Calculated properties

With PBEsol, we obtain for Co2 Sb1 Zr1 (space group P63/mmc) a computed band-gap energy of 0.00 eV.
Calculations on N8 Si5 Sn1 (space group Pm) (strained +4.5% in shear between [010] and [001]) with GW (G0W0 from r²SCAN) yield a computed band-gap energy of 5.06 eV.
With HSE06, we obtain for Ge1 Hf2 O8 Zr1 (space group Cm) (at the lattice parameters of ZrTi2GeO8) a computed band-gap energy of 5.99 eV.
With HSE06, we obtain for Sc2Y2GaN5 (space group R-3m) a computed band-gap energy of 1.29 eV.
Calculations on Al1 B5 N4 P2 (space group R3) with GFN1-xTB (tight binding) yield a computed band-gap energy of 1.52 eV.
With HSE06, we obtain for Ba3Sc4O9 (space group R3) (on the lattice of Sr3Sc4O9) a computed band-gap energy of 5.12 eV.
Calculations on Ba2 La1 O6 Ta1 (space group R-3) with GW (G0W0 from PBE) (remark: doubtful: the cells may differ in a second way, such as a distortion that only some of them made, so their differences needn't come from the stated change) yield a computed band-gap energy of 5.06 eV.
With rev-vdW-DF2, we obtain for Cd2 Ga1 Li1 S4 (space group I-4) (+3% isotropic strain within the (001) plane) a computed band-gap energy of 1.63 eV.